First-principles data

Q: What does PBEsol give for YAgSi (P-6m2) (remark: without LO-TO splitting)?
A: The top zone-centre optical mode is 309 cm^-1.

Q: What does r2SCAN give for ordered In0.25Al0.75P0.5Sb0.5 (C2, No. 5) (remark: without LO-TO splitting)?
A: The top zone-centre optical mode is 421 cm^-1.

Q: What does PBEsol give for CuCd (Pnma) (on the lattice of PdCd) (remark: without LO-TO splitting)?
A: The top zone-centre optical mode is 162 cm^-1.

Q: What does PET-OMat-S (machine-learned potential) give for SrCaPt2Zn (Imm2, No. 44) (remark: without LO-TO splitting)?
A: The top zone-centre optical mode is 190 cm^-1.

Q: What does PET-MAD-S 1.6 (machine-learned potential) give for Mg4LaY (F-43m, No. 216) (-4.5% biaxial strain in the (110) plane, other dimensions held) (remark: without LO-TO splitting)?
A: The top zone-centre optical mode is 363 cm^-1.

Task: estimate the HSE06 result for CdAl3N (Pm-3m, No. 221) (on the lattice of CdSc3N) (remark: without LO-TO splitting).
Answer: top zone-centre optical mode 165 cm^-1

Task: estimate the PET-OMat-S (machine-learned potential) result for ordered Mg0.25Cd0.75Se0.5Te0.5 (Cmm2, No. 35) (remark: without LO-TO splitting).
Answer: top zone-centre optical mode 256 cm^-1

Q: What does PBEsol give for Sc2BiSbO8 (Immm, No. 71) (remark: without LO-TO splitting)?
A: The top zone-centre optical mode is 711 cm^-1.

Task: estimate the HISS result for HgNi (Pm-3m) (-1.5% biaxial strain in the (001) plane) (remark: without LO-TO splitting).
Answer: top zone-centre optical mode 190 cm^-1

Q: What does PBEsol give for La2GaSn2Ge (P-6m2) (remark: without LO-TO splitting)?
A: The top zone-centre optical mode is 198 cm^-1.

Q: What does LDA give for Cs2SrRuO6 (Fm-3m, No. 225) (remark: without LO-TO splitting)?
A: The top zone-centre optical mode is 778 cm^-1.

Q: What does PET-OMat-S (machine-learned potential) give for HfSiCSn (R3m, No. 160) (on the lattice of GeSiCSn) (remark: without LO-TO splitting)?
A: The top zone-centre optical mode is 737 cm^-1.

Q: What does r2SCAN give for ordered AlP0.5As0.375Sb0.125 (P3m1, No. 156) (remark: without LO-TO splitting)?
A: The top zone-centre optical mode is 466 cm^-1.

Q: What does PBEsol give for In3Al3P5As (P3m1) (remark: without LO-TO splitting)?
A: The top zone-centre optical mode is 439 cm^-1.

Task: estimate the rVV10 result for 1T-VTe2 (+4.5% shear strain between [1-100] and [11-20]) (remark: without LO-TO splitting).
Answer: top zone-centre optical mode 249 cm^-1

Q: What does PBEsol give for ordered In0.25Al0.75As (I4/mmm, No. 139) (remark: without LO-TO splitting)?
A: The top zone-centre optical mode is 288 cm^-1.

Q: What does r2SCAN give for In3B2As5 (R3m, No. 160) (remark: without LO-TO splitting)?
A: The top zone-centre optical mode is 640 cm^-1.

Task: estimate the PBEsol result for MgHgO2 (R-3m) (remark: without LO-TO splitting).
Answer: top zone-centre optical mode 669 cm^-1

Task: estimate the r2SCAN result for Hf2CrIn (P4/mmm, No. 123) (remark: without LO-TO splitting).
Answer: top zone-centre optical mode 217 cm^-1

Q: What does r2SCAN give for ordered InP0.5As0.5 (R3m, No. 160) (remark: without LO-TO splitting)?
A: The top zone-centre optical mode is 325 cm^-1.

Task: estimate the r2SCAN result for TaNbAs4 (Cm) (-3% uniaxial strain along [001]) (remark: without LO-TO splitting).
Answer: top zone-centre optical mode 298 cm^-1

Task: estimate the PET-OMat-S (machine-learned potential) result for Ti2V3Mn (R-3m, No. 166) (remark: without LO-TO splitting).
Answer: top zone-centre optical mode 377 cm^-1

Task: estimate the SevenNet-0 (machine-learned potential) result for NbRu2Al (Fm-3m) (+0.8% uniaxial strain along [001]) (remark: without LO-TO splitting).
Answer: top zone-centre optical mode 261 cm^-1

Q: What does MACE-MPA-0 (machine-learned potential) give for ordered Sr2Zn0.5Cd0.5Bi2 (Cm, No. 8) (+1.2% biaxial strain in the (001) plane) (remark: without LO-TO splitting)?
A: The top zone-centre optical mode is 129 cm^-1.

Q: What does PBEsol give for PdAuPtSn2 (P3m1, No. 156) (remark: without LO-TO splitting)?
A: The top zone-centre optical mode is 198 cm^-1.

Task: estimate the r2SCAN result for LiScAgAl (F-43m, No. 216) (remark: without LO-TO splitting).
Answer: top zone-centre optical mode 379 cm^-1

Task: estimate the PBEsol result for Ni2Si3 (P63/mmc, No. 194) (remark: without LO-TO splitting).
Answer: top zone-centre optical mode 381 cm^-1

Q: What does CHGNet 0.3.0 (machine-learned potential) give for NiPt (R-3m, No. 166) (+1.5% biaxial strain in the (10-10) plane) (remark: without LO-TO splitting)?
A: The top zone-centre optical mode is 204 cm^-1.

Q: What does r2SCAN give for InAl3Sb4 (Pmm2) (+1.6% uniaxial strain along [100], other dimensions held) (remark: without LO-TO splitting)?
A: The top zone-centre optical mode is 324 cm^-1.

Q: What does LDA give for H5NBr2 (Imm2) (at 6 GPa) (remark: without LO-TO splitting)?
A: The top zone-centre optical mode is 3143 cm^-1.

Q: What does PET-OMat-S (machine-learned potential) give for La3FeSb (P4mm, No. 99) (remark: without LO-TO splitting)?
A: The top zone-centre optical mode is 159 cm^-1.

Q: What does HSE12 give for W2GaC (P63/mmc, No. 194) (remark: without LO-TO splitting)?
A: The top zone-centre optical mode is 660 cm^-1.